Computed values

- the gas-phase reaction Si(NH2)2(NMe2)2 → Si(NH2)(NMe2)2 + NH2: r2SCAN-D4//PBE0-D3(BJ) (remark: not checked against measurements) ΔH_diss(298 K) of the bond 435.3 kJ/mol
- the gas-phase reaction InCpCl2 → InCl2 + Cp: ωB97M-V//PBE0-D3(BJ) (remark: not checked against measurements) ΔH_diss(298 K) of the bond 215.8 kJ/mol, reaction Gibbs free energy at 298 K and 1 bar 160 kJ/mol, reaction Gibbs free energy at 500 K and 1 bar 120 kJ/mol, reaction Gibbs free energy at 700 K and 1 bar 81 kJ/mol
- gas-phase reaction SiCl → Si + Cl: PBE0-D3(BJ) ΔH_diss(298 K) of the bond 429.4 kJ/mol, ΔS of reaction at T = 298 K and p = 1 bar 95 J/(mol K)
- gas-phase reaction InBr3(NHMe2) → InBr3 + HNMe2: ωB97M-V//PBE0-D3(BJ) (remark: this method missed its lab check) ΔH_diss(298 K) of the bond 137.7 kJ/mol, reaction Gibbs free energy at 298 K and 1 bar 89 kJ/mol, reaction Gibbs free energy at 500 K and 1 bar 54 kJ/mol, reaction Gibbs free energy at 700 K and 1 bar 20 kJ/mol
- gas-phase reaction Ga(dmae)3 → Ga(dmae)2 + dmae, dmae: 2-dimethylaminoethoxo: ωB97M(2)//PBE0-D3(BJ) (remark: not checked against measurements) ΔH_diss(298 K) of the bond 410.8 kJ/mol
- the gas-phase reaction BMeCl2 → BMeCl + Cl: r2SCAN-D4//PBE0-D3(BJ) (remark: not checked against measurements) ΔH_diss(298 K) of the bond 494.7 kJ/mol
- gas-phase reaction Ti(OEt)4 → Ti(OEt)3 + OEt: ωB97M(2)//PBE0-D3(BJ) (remark: not checked against measurements) ΔH_diss(298 K) of the bond 396.0 kJ/mol
- gas-phase reaction Hf(SiH3)4 → Hf(SiH3)3 + SiH3: PBE0-D3(BJ) (remark: not checked against measurements) ΔH_diss(298 K) of the bond 243.9 kJ/mol, ΔS of reaction at T = 298 K and p = 1 bar 151 J/(mol K)
- gas-phase reaction GeCl2(NH2)2 → GeCl(NH2)2 + Cl: CCSD(T)//PBE0-D3(BJ) ΔH_diss(298 K) of the bond 401.8 kJ/mol
- the gas-phase reaction WI5 → WI4 + I: ωB97M(2)//PBE0-D3(BJ) ΔH_diss(298 K) of the bond 130.1 kJ/mol
- the gas-phase reaction MoCl3 → MoCl2 + Cl: r2SCAN-D4//PBE0-D3(BJ) ΔH_diss(298 K) of the bond 393.8 kJ/mol
- gas-phase reaction RhCl → Rh + Cl: ωB97M-V//PBE0-D3(BJ) (remark: not checked against measurements; spin-orbit coupling is treated only roughly; spin-contaminated; a ground state's spin is unsure) ΔH_diss(298 K) of the bond 363.0 kJ/mol, reaction Gibbs free energy at 298 K and 1 bar 335 kJ/mol, reaction Gibbs free energy at 500 K and 1 bar 315 kJ/mol, reaction Gibbs free energy at 700 K and 1 bar 295 kJ/mol
- gas-phase reaction BHMe2 → BHMe + Me: ωB97M(2)//PBE0-D3(BJ) (remark: not checked against measurements) ΔH_diss(298 K) of the bond 442.0 kJ/mol
- gas-phase reaction SnCl3(OEt) → SnCl2(OEt) + Cl: ωB97M(2)//PBE0-D3(BJ) ΔH_diss(298 K) of the bond 355.6 kJ/mol
- gas-phase reaction CrO2I2 → CrO2I + I: ωB97M-V//PBE0-D3(BJ) (remark: unsure, as CCSD(T) disagrees) ΔH_diss(298 K) of the bond 138.1 kJ/mol, reaction Gibbs free energy at 298 K and 1 bar 94 kJ/mol, reaction Gibbs free energy at 500 K and 1 bar 65 kJ/mol, reaction Gibbs free energy at 700 K and 1 bar 36 kJ/mol
- gas-phase reaction TiCp(OMe)3 → Ti(OMe)3 + Cp: ωB97M-V//PBE0-D3(BJ) (remark: not checked against measurements; unsure, as CCSD(T) disagrees) ΔH_diss(298 K) of the bond 282.5 kJ/mol, reaction Gibbs free energy at 298 K and 1 bar 208 kJ/mol, reaction Gibbs free energy at 500 K and 1 bar 159 kJ/mol, reaction Gibbs free energy at 700 K and 1 bar 112 kJ/mol
- gas-phase reaction TaCl → Ta + Cl: ωB97M(2)//PBE0-D3(BJ) (remark: spin-orbit coupling is treated only roughly; a ground state's spin is unsure; the program warned about an electronic state) ΔH_diss(298 K) of the bond 406.9 kJ/mol
- the gas-phase reaction HfCl3(OAc) → HfCl3 + OAc: r2SCAN-D4//PBE0-D3(BJ) (remark: not checked against measurements) ΔH_diss(298 K) of the bond 510.6 kJ/mol
- gas-phase reaction HfFCl3 → HfFCl2 + Cl: r2SCAN-D4//PBE0-D3(BJ) (remark: not checked against measurements) ΔH_diss(298 K) of the bond 507.1 kJ/mol
- gas-phase reaction SnMe(NMe2)3 → Sn(NMe2)3 + Me: ωB97M-V//PBE0-D3(BJ) ΔH_diss(298 K) of the bond 269.1 kJ/mol, reaction Gibbs free energy at 298 K and 1 bar 224 kJ/mol, reaction Gibbs free energy at 500 K and 1 bar 191 kJ/mol, reaction Gibbs free energy at 700 K and 1 bar 159 kJ/mol
- gas-phase reaction Zr(MeCp)F3 → Zr(MeCp)F2 + F: ωB97M(2)//PBE0-D3(BJ) (remark: not checked against measurements) ΔH_diss(298 K) of the bond 625.5 kJ/mol
- gas-phase reaction HfF4(PMe3) → HfF4 + PMe3: ωB97M-V//PBE0-D3(BJ) in PySCF (remark: not checked against measurements) ΔH_diss(298 K) of the bond 86.3 kJ/mol
- gas-phase reaction Ba(triaz)2 → Ba(triaz) + triaz, triaz: 1,3-diisopropyltriazenido: PBE0-D3(BJ) (remark: not checked against measurements) ΔH_diss(298 K) of the bond 369.9 kJ/mol, ΔS of reaction at T = 298 K and p = 1 bar 223 J/(mol K)
- gas-phase reaction MoO2(acac)2 → MoO(acac)2 + O, acac: acetylacetonato: ωB97M(2)//PBE0-D3(BJ) (remark: not checked against measurements; a ground state's spin is unsure) ΔH_diss(298 K) of the bond 530.0 kJ/mol